MgS0.3125Te0.6875/Zn0.3125Mg0.6875Se0.3125Te0.6875 on MgS0.3125Te0.6875(001)
functional: HSE06 with spin–orbit coupling
conduction-band offset (Zn0.3125Mg0.6875Se0.3125Te0.6875 minus MgS0.3125Te0.6875): -0.0873 eV
valence-band offset (MgS0.3125Te0.6875 minus Zn0.3125Mg0.6875Se0.3125Te0.6875): -0.222 eV
theoretical Eg(MgS0.3125Te0.6875): 2.74 eV
theoretical Eg(Zn0.3125Mg0.6875Se0.3125Te0.6875): 2.43 eV

GaAs0.3125Sb0.6875/CdS0.8125Se0.1875 interface (substrate: InP(110))
functional: HSE06 with spin–orbit coupling
remark: this method failed a lab check: barrier for electrons
conduction-band offset (CdS0.8125Se0.1875 minus GaAs0.3125Sb0.6875): -0.631 eV

orthorhombic Nb2B3(010)/cubic BaF2(110) junction
functional: r2SCAN+rVV10
remark: this method failed a lab check: work of separation
work of separation per unit area: 0.762 J/m^2

KTaO3/SrHfO3 interface (substrate: KTaO3(001))
functional: a dielectric-dependent hybrid with spin–orbit coupling
valence-band offset (KTaO3 minus SrHfO3): 0.172 eV
theoretical Eg(KTaO3): 3.77 eV
theoretical Eg(SrHfO3): 6.31 eV

trigonal NbTaMgBa3O9 (space group No. 156), partner: Ag(111), face: (0 1 1)
functional: r2SCAN meta-GGA
r2SCAN work of adhesion to Ag(111): 0.43 J/m^2
Wad/W_coh with Ag(111) (r2SCAN): 0.24

cubic CoAl(110)/monoclinic Pb2O3(100) junction
functional: r2SCAN+rVV10
remark: this method failed a lab check: work of separation
work of separation per unit area: 2.76 J/m^2

P-4m2 AlInP2(100) [zincblende (110)] on Fm-3m CeO2(110)
functional: r2SCAN+rVV10
work of separation per unit area: 1.93 J/m^2
shortest interatomic distance across the interface: 1.78 angstrom
interface dipole (ID): 2.29 eV

orthorhombic Mo3Ti(001) slab (space group No. 71)
functional: r2SCAN meta-GGA
surface energy γ: 2.87 J/m^2

fcc Au(110) contact to cubic Rb2TeCl6(110)
functional: r2SCAN+rVV10 with HSE06 band edges
remark: this method failed a lab check: a barrier's change between two metals on one substrate
Schottky barrier Φn: 0.543 eV
Schottky barrier Φp: 2.53 eV

Sc5Si3 on Ge(001)
functional: r2SCAN with HSE06 band edges
Schottky barrier Φn: 0.377 eV
Schottky barrier Φp: 0.275 eV

Al0.3125Ga0.6875N/Al0.875Ga0.125N interface (substrate: AlN(0001))
functional: HSE06 with spin–orbit coupling
remark: this method failed a lab check: barrier for holes
valence-band offset (Al0.3125Ga0.6875N minus Al0.875Ga0.125N): 0.567 eV

D022 NbGa3(101)/hexagonal TaSi2(10-11) junction
functional: r2SCAN+rVV10
work of separation per unit area: 2.97 J/m^2
shortest interatomic distance across the interface: 2.41 angstrom
interfacial contact potential: -0.108 eV

tetragonal ZnGeP2(110)/orthorhombic YF3(010) junction
functional: r2SCAN+rVV10
work of separation per unit area: 0.256 J/m^2
shortest interatomic distance across the interface: 1.89 angstrom
interface dipole (ID): 0.370 eV

delafossite CuCrO2(1-102)/TiO2(100) [P42/mnm] junction
functional: r2SCAN+rVV10
work of separation per unit area: 1.06 J/m^2
shortest interatomic distance across the interface: 1.92 angstrom
interface dipole (ID): -1.07 eV

SrZrO3/LaScO3 interface (substrate: SrZrO3(001))
functional: a dielectric-dependent hybrid with spin–orbit coupling
valence-band offset (SrZrO3 minus LaScO3): -0.545 eV
theoretical Eg(SrZrO3): 5.93 eV
theoretical Eg(LaScO3): 6.09 eV

fluorite-type NiSi2(110)/tetragonal MgSiAs2(100) junction, fit 2
functional: r2SCAN+rVV10
remark: this method failed a lab check: work of separation
work of separation per unit area: 1.24 J/m^2

cubic InP(110)/cubic Ag3PO4(110) interface
functional: r2SCAN+rVV10 with HSE06 band edges
valence-band offset (InP minus Ag3PO4): 1.11 eV
conduction-band offset (InP minus Ag3PO4): 0.721 eV

a-Tb0.9Hf0.1O1.55/GaN stack
functional: dielectric-dependent PBE0
remark: a learned potential made the glass; 4f levels left out
theoretical Eg (insulator): 5.71 eV

Pm-3m RbCaF3(100) on Pm-3m BaSnO3(100)
functional: r2SCAN+rVV10
work of separation per unit area: 1.27 J/m^2
shortest interatomic distance across the interface: 2.05 angstrom
interface dipole (ID): -1.16 eV

Sb(0001)/baddeleyite-type HfO2(−111) stack
functional: r2SCAN+rVV10 with HSE06 band edges
Schottky barrier Φn: 2.01 eV

KNbO3/LaScO3 interface (substrate: KNbO3(001))
functional: a dielectric-dependent hybrid with spin–orbit coupling
valence-band offset (KNbO3 minus LaScO3): 0.104 eV
theoretical Eg(KNbO3): 2.89 eV
theoretical Eg(LaScO3): 6.20 eV

Cmcm ZrGe2(021) on P63/mcm Zr5Al3C(10-10)
functional: r2SCAN+rVV10
work of separation per unit area: 2.63 J/m^2
shortest interatomic distance across the interface: 2.34 angstrom
interfacial contact potential: 0.0139 eV

monolayer PtS2 on TiTe2
functional: r2SCAN+rVV10
unrelaxed interfacial cleavage energy: 0.261 J/m^2
out-of-plane spacing between the 2D layer and the electrode: 3.46 angstrom
WF of the contact: 5.00 eV
vacuum-level shift ΔE_vac upon sheet adsorption: 0.0961 eV

rhombohedral NaHoS2(0001)/cubic SiC2N4(110) interface, fit 2
functional: r2SCAN+rVV10 with HSE06 band edges
remark: 4f levels left out
valence-band offset (NaHoS2 minus SiC2N4): 2.76 eV
conduction-band offset (NaHoS2 minus SiC2N4): 0.307 eV

amorphous Ge0.7Si0.3O2 on GaN
functional: r2SCAN with hybrid band edges
remark: a learned potential made the glass
valence-band offset (GaN minus Ge0.7Si0.3O2): 2.67 eV

cubic ScAl3(110)/cubic In2O3(110) junction
functional: r2SCAN+rVV10
shortest interatomic distance across the interface: 1.73 angstrom
interface dipole (ID): -0.266 eV

tetragonal Ba3In2O6(001)/cubic Li2AgSb(100) interface
functional: r2SCAN+rVV10 with HSE06 band edges
valence-band offset (Ba3In2O6 minus Li2AgSb): -2.87 eV
conduction-band offset (Ba3In2O6 minus Li2AgSb): -1.42 eV

tetragonal Bi2O2Se(112)/monoclinic Ba3P14(011) junction
functional: r2SCAN+rVV10
work of separation per unit area: 0.465 J/m^2
shortest interatomic distance across the interface: 2.65 angstrom
interface dipole (ID): -0.00856 eV

tetragonal ZrO2(101)/β-Zr2N2S(0001) interface
functional: r2SCAN+rVV10 with HSE06 band edges
valence-band offset (ZrO2 minus Zr2N2S): -2.18 eV
conduction-band offset (ZrO2 minus Zr2N2S): 2.08 eV

orthorhombic Ag2SeO4(011)/orthorhombic BaTiO3(010) interface
functional: r2SCAN+rVV10 with HSE06 band edges
valence-band offset (Ag2SeO4 minus BaTiO3): -0.321 eV
conduction-band offset (Ag2SeO4 minus BaTiO3): -1.80 eV

I4/mmm TiAl3(112) on Fm-3m HfO2(110)
functional: r2SCAN+rVV10
remark: this method failed a lab check: work of separation
work of separation per unit area: 1.48 J/m^2

Pm-3m PrMg(110) on Fd-3m CoAl2O4(110)
functional: r2SCAN+rVV10
shortest interatomic distance across the interface: 1.95 angstrom
interface dipole (ID): -0.934 eV